With r2SCAN, we obtain for Co diffusion along the coincidence interface of Ru(0001) with N-terminated TiN(111) (matched at 16:13 surface cells, rotated by 13.9°, TiN strained by 0.3% and 0.3%) (remark: this method missed its lab check; an idealized interface) a segregation energy from its most stable site in bulk Ru (negative if bound) of -0.58 eV.
With RPBE, we obtain for the F-doped (11-24)[1-100] symmetric tilt grain boundary in hcp Ru (segregant areal density 1.55 nm^-2) (remark: the same calculation in r2SCAN missed its lab check) a segregation energy from its most stable site in bulk Ru (negative if bound) (most stable site) of -1.76 eV.
Calculations on W diffusion along the coincidence interface of Ru(0001) with Si-terminated 3C-SiC(111) (commensurate 4:3 interface supercell, rotated 30°, SiC strained 1.4%/1.4%) with RPBE (remark: the same calculation in r2SCAN missed its lab check; an idealized interface) yield a segregation energy from its most stable site in bulk Ru (negative if bound) of -0.27 eV.